Compound & Method & Valence band offset (film relative to the substrate) [eV] & Conduction band offset (film relative to the substrate) [eV] \\
\hline
cubic Rb$_{2}$O (110)/cubic InSb (110) junction & r2SCAN+rVV10 with HSE06 band edges & -1.94 & 0.720 \\